Computed values

D024 Pd3Ti, structure optimized with r2SCAN / DFT-HSE06 / product ρλ of resistivity and mean free path (constant mean free path, along a): 49.3 ×10⁻¹⁶ Ω m² / product ρλ of resistivity and mean free path (constant mean free path, along c): 25.7 ×10⁻¹⁶ Ω m² / product ρλ of resistivity and mean free path (constant mean free path, from the conductivity's mean over directions): 37.7 ×10⁻¹⁶ Ω m²
pre-reaction complex of the gas-phase protolysis WCl5 + HN(CH3)2 → W(N(CH3)2)Cl4 + HCl, calculated as a doublet / ωB97M-V//ωB97X-D3(BJ) (remark: not checked against measurements; strong spin-orbit coupling is left out) / enthalpy at 298 K relative to the separated reactants: -131.7 kJ/mol
In ad-cluster of 2 atoms on Mo(110), most stable horizontal arrangement / r2SCAN+rVV10 / shortest In-In distance within the cluster: 2.97 Å / shortest distance to a surface Mo atom: 2.77 Å / net Bader charge on the cluster: -0.03 e / net Hirshfeld spin moment on the cluster: 0.0 μB / adhesion energy against the free cluster frozen in this shape (positive if bound): 5.52 eV
hydroxylated α-Al2O3(0001), with 15.3 bridging OH per nm², band of the bend of OH bonded to two Al (the lower in wavenumber of 2 such; 2 modes per cell) at the reacting site before the step O-H* + SiH2Cl2 → O-SiH2Cl* + HCl, 1.4 nm² cell / r2SCAN+rVV10 (remark: not checked against measurements; less sure, as it couples to atoms that were held) / infrared intensity (per cell, field normal to the surface): 7.4 km/mol
interstitial H in non-crystalline In-Zn oxide of metal ratio In:Zn = 2:1, model 1 (168 atoms/cell) / DD-PBE0 + transition-state theory with r2SCAN prefactors (remark: a learned potential made the glass; the activation energy is too high, to judge by measurements) / activation energy of the defect's diffusivity (charge +1, 100 to 400 °C): 1.29 eV / log10 of the diffusivity's Arrhenius prefactor in cm²/s (charge +1, 100 to 400 °C): -0.5
Mo(NH3)Br4* → Mo(NH3)Br3* + Br* on the Mo/N-terminated β-Mo2N(001) surface / harmonic transition-state theory on rev-vdW-DF2 (remark: this method missed its lab check on barriers; further bonds break past the saddle) / log10 of the forward rate constant in s⁻¹ (200 °C): 10.9 / log10 of the forward rate constant in s⁻¹ (300 °C): 11.2 / log10 of the forward rate constant in s⁻¹ (400 °C): 11.4 / log10 of the backward rate constant in s⁻¹ (300 °C, per site at unit coverages): 10.4
O-terminated TiN(111) (1 ML of O on the sites of the next N layer, with H on one third of the O atoms), surface O atom (bonded to H and 3 Ti; level with the surface's top heavy atom; one of 4 alike) / PBEsol ΔSCF on r2SCAN+rVV10 geometries (remark: its lab check passed, but had no case like this; an idealized termination) / core-level O 1s binding energy (from the Fermi level, calibrated to one measured line): 532.58 eV
amorphous InZnO_x (In/Zn = 1/2), metal with a share of the trapped electrons at interstitial H (charge -1; with two electrons trapped on metals) / LAK on r2SCAN geometries (remark: such values missed their lab check, which had only other elements; a learned potential made the glass; most sites may ionize in a larger cell; some sites include a lasting rearrangement of the glass; most sites are probably less stable than at charge +1) / size of the quadrupole coupling C_Q of ¹¹⁵In (mean over 9 sites where that is In): 304 MHz / size of the quadrupole coupling C_Q of ¹¹⁵In (lowest of 9 sites where that is In): 214 MHz / size of the quadrupole coupling C_Q of ¹¹⁵In (highest of 9 sites where that is In): 508 MHz / scatter (1σ) of the size of the quadrupole coupling C_Q of ¹¹⁵In (over 9 sites where that is In): 99 MHz
a 5-atom Nb cluster on monolayer h-BN, lowest form found, unreacted with the surface / r2SCAN+rVV10 (remark: this method missed its lab check) / binding energy per atom against isolated adatoms (positive if bound): 2.91 eV / energy to detach one atom as an isolated adatom: 3.93 eV / energy per atom relative to the bulk metal: 2.92 eV / binding energy per atom against free atoms (positive if bound): 3.84 eV / energy to split into adsorbed clusters of 3 and 2 atoms: 3.87 eV
otherwise hydrogen-terminated Si(110) surface, band of the Ge-H stretch of GeH bonded to Ge and two Si (one mode per cell) at the reacting site after the step SiH4(g) → SiH3* + H* (at two bonded surface atoms (bare Ge and bare Ge)), 1.3 nm² surface cell / DFT-PBEsol (remark: the product may have lower forms) / mean length of the stretching bonds: 1.550 Å
gaseous MnBr2, name: manganese dibromide / ωB97M-V without VV10//ωB97X-D3(BJ) (remark: not checked against measurements) / mean static electronic polarizability: 10.7 Å³
the gas-phase dissociative electron attachment e⁻ + BH2(OtBu) → BH(OtBu)⁻ + H / B2GP-PLYP-D3(BJ)//ωB97X-D3(BJ) (remark: not checked against measurements) / thermochemical threshold energy at 0 K: 4.42 eV
Zn(NH2)⁻ formation by gas-phase elimination of atomic H from ZnH(NH2)⁻ / ωB97M-V//ωB97X-D3(BJ) (remark: not checked against measurements; more diffuse functions might bind the anion more; the ion is at best metastable) / dissociation energy at 0 K: 1.88 eV
gaseous Ni(CO)2(NH3), name: amminedicarbonylnickel / ωB97M-V//ωB97X-D3(BJ) / change in the cation's energy on relaxing from the neutral's geometry: -0.62 eV
lone Sr atom on a substrate-free h-BN monolayer with a four-atom hole left by taking out one N and its three nearest neighbours / HSE06+rVV10 on r2SCAN+rVV10 geometries (remark: not checked against measurements; leaving the opening costs more) / barrier to pass through the sheet from where it lands: 0.00 eV / barrier to pass through the sheet from its deepest site: 0.11 eV
gaseous CH2, name: methylene / binary-encounter-Bethe (BEB) theory on Hartree-Fock orbitals with an ωB97M-V threshold / peak total electron-impact ionization cross section: 2.75 Å²